First-principles data

trigonal Ge2Te3 in P-31m (temperature: 300) was studied in Boltzmann equation in the hybrid HSE06+D3, where its HSE06 mean relative line width of the phonon modes at room temperature from the Peierls-Boltzmann equation equals 2.32 % and its fractional contribution of the wave-like channel to κph at room temperature (BTE, HSE06 force constants) equals 6.71 %.